Calculated properties

[r2SCAN + SOC] cuprous sulfate (Cu2SO4) [C2/c]: spin-splitting energy ΔE (VB) = 0.00 meV, valence-band spin-splitting strength αv = 0.00 eV Å, CB spin splitting = 0.00 meV, CB spin-splitting coefficient α = 0.00 eV Å
[r2SCAN + SOC] KCeCl5 [C2/c]: spin-splitting energy ΔE (VB) = 0.00 meV, valence-band spin-splitting strength αv = 0.00 eV Å, CB spin splitting = 0.00 meV, CB spin-splitting coefficient α = 0.00 eV Å
[r2SCAN + SOC] C9H8N2O7S [P-1]: spin-splitting energy ΔE (VB) = 0.00 meV, valence-band spin-splitting strength αv = 0.00 eV Å, CB spin splitting = 0.00 meV, CB spin-splitting coefficient α = 0.00 eV Å
[r2SCAN + SOC] Na2SnGe2O6(OH)2 [P-1]: spin-splitting energy ΔE (VB) = 0.00 meV, valence-band spin-splitting strength αv = 0.00 eV Å, CB spin splitting = 0.00 meV, CB spin-splitting coefficient α = 0.00 eV Å
[r2SCAN + SOC] Li2PtTeO6 [Pnn2]: spin-splitting energy ΔE (VB) = 34 meV, valence-band spin-splitting strength αv = 0.16 eV Å, CB spin splitting = 4 meV, CB spin-splitting coefficient α = 0.07 eV Å
[r2SCAN + SOC] TiSi2O6 [Pbca]: spin-splitting energy ΔE (VB) = 0.00 meV, valence-band spin-splitting strength αv = 0.00 eV Å, CB spin splitting = 0.00 meV, CB spin-splitting coefficient α = 0.00 eV Å
[r2SCAN + SOC] germanium oxide (GeO2) [P1]: spin-splitting energy ΔE (VB) = 0.00 meV, CB spin splitting = 0.00 meV
[r2SCAN + SOC] Rb6ICl5 [C2/m]: spin-splitting energy ΔE (VB) = 0.00 meV, valence-band spin-splitting strength αv = 0.00 eV Å, CB spin splitting = 0.00 meV, CB spin-splitting coefficient α = 0.00 eV Å
[r2SCAN + SOC] YTaCo2Sb2 [Pmn21]: spin-splitting energy ΔE (VB) = 2 meV, CB spin splitting = 13 meV, CB spin-splitting coefficient α = 0.15 eV Å
[r2SCAN + SOC] C12H6F4 [P-1]: spin-splitting energy ΔE (VB) = 0.00 meV, valence-band spin-splitting strength αv = 0.00 eV Å, CB spin splitting = 0.00 meV, CB spin-splitting coefficient α = 0.00 eV Å
[r2SCAN + SOC] HgP2H4 [Cc]: spin-splitting energy ΔE (VB) = 2 meV, CB spin splitting = 26 meV, CB spin-splitting coefficient α = 0.17 eV Å
[r2SCAN + SOC] C14H20Br3IN2 [C2/c]: spin-splitting energy ΔE (VB) = 0.00 meV, valence-band spin-splitting strength αv = 0.00 eV Å, CB spin splitting = 0.00 meV, CB spin-splitting coefficient α = 0.00 eV Å
[r2SCAN + SOC] BaAgScTe3 [P21/m]: spin-splitting energy ΔE (VB) = 0.00 meV, valence-band spin-splitting strength αv = 0.00 eV Å, CB spin splitting = 0.00 meV, CB spin-splitting coefficient α = 0.00 eV Å
[r2SCAN + SOC] caesium selenide (Cs2Se) [Fdd2]: spin-splitting energy ΔE (VB) = 150 meV, CB spin splitting = 0.00 meV
[r2SCAN + SOC] ordered Rb0.5K0.5LiSe [P4mm]: spin-splitting energy ΔE (VB) = 0.00 meV, CB spin splitting = 0.00 meV
[r2SCAN + SOC] ordered K0.5Li0.5PbBr3 [R3]: spin-splitting energy ΔE (VB) = 20 meV, valence-band spin-splitting strength αv = 0.30 eV Å, CB spin splitting = 240 meV, CB spin-splitting coefficient α = 1.1 eV Å
[r2SCAN + SOC] InIBr [C2]: spin-splitting energy ΔE (VB) = 28 meV, valence-band spin-splitting strength αv = 0.39 eV Å, CB spin splitting = 94 meV
[r2SCAN + SOC] C32H30S2 [P-1]: spin-splitting energy ΔE (VB) = 0.00 meV, valence-band spin-splitting strength αv = 0.00 eV Å, CB spin splitting = 0.00 meV, CB spin-splitting coefficient α = 0.00 eV Å
[r2SCAN + SOC] γ-BiBO: spin-splitting energy ΔE (VB) = 0.00 meV, valence-band spin-splitting strength αv = 0.00 eV Å, CB spin splitting = 0.00 meV, CB spin-splitting coefficient α = 0.00 eV Å
[r2SCAN + SOC] LiAcMgSe3 [P21/m]: spin-splitting energy ΔE (VB) = 0.00 meV, valence-band spin-splitting strength αv = 0.00 eV Å, CB spin splitting = 0.00 meV, CB spin-splitting coefficient α = 0.00 eV Å
[r2SCAN + SOC] SrGeS2 [Pm]: spin-splitting energy ΔE (VB) = 5 meV, valence-band spin-splitting strength αv = 0.16 eV Å, CB spin splitting = 28 meV
[r2SCAN + SOC] Li2TlRhF6 [C2/c]: spin-splitting energy ΔE (VB) = 0.00 meV, valence-band spin-splitting strength αv = 0.00 eV Å, CB spin splitting = 0.00 meV, CB spin-splitting coefficient α = 0.00 eV Å
[r2SCAN + SOC] Tl2TaSCl5 [I4mm]: spin-splitting energy ΔE (VB) = 0.00 meV, valence-band spin-splitting strength αv = 0.06 eV Å, CB spin splitting = 0.00 meV, CB spin-splitting coefficient α = 0.07 eV Å
[r2SCAN + SOC] C5H7ClN2O3S [P21/c]: spin-splitting energy ΔE (VB) = 0.00 meV, valence-band spin-splitting strength αv = 0.00 eV Å, CB spin splitting = 0.00 meV, CB spin-splitting coefficient α = 0.00 eV Å